Computed values

## tantalum pentoxide in Pmmn, orthorhombic, (010) slab, 13.0 Å thick film
HSE06@PBE results
ionization energy: 6.81 eV

## ScAlN₂ in P4/mmm, tetragonal, (110) slab, 4.3 Å thick film
HSEsol results
ionization energy: 4.21 eV

## AlBP₂ in P3m1, trigonal, (112̄0) slab, 10.5 Å thick film
HSE06@PBE results
ionization energy: 5.22 eV

## Ga₂Al₂GeO₈ in C2/m, monoclinic, (001) slab, 22.9 Å thick film
PBEsol results
ionization energy: 6.76 eV

## monoclinic HfO2 in P21/c, (010) surface, 7.8 Å film
HSE06 results
ionization energy: 4.68 eV

## NaMgAs in P4/nmm, tetragonal, (101) slab, 11.2 Å thick film
rev-vdW-DF2 results
ionization energy: 4.97 eV

## δ-GaSe in P63mc, sheet, 2 layers
LDA results
ionization energy: 5.70 eV
experiment: GaSe (phase not stated): ionisation energy = 5.4 eV

## sodium tetrathiostannate in P4̄2₁c, tetragonal, (001) slab, 13.9 Å thick film
PBEsol results
ionization energy: 5.91 eV

## GaTeCl in Pnnm, orthorhombic, 2D sheet, 3-layer
PBE+D4 results
ionization energy: 6.52 eV

## silver selenide in Cmcm, orthorhombic, (010) slab, 7.8 Å thick film
PBE results
ionization energy: 5.14 eV

## Ga2AlAs3 in P3m1, (11-20) surface, 6.1 Å film
LDA results
ionization energy: 5.26 eV

## HfVO₄ in Pc, monoclinic, (010) slab, 14.8 Å thick film
PW91 results
ionization energy: 4.65 eV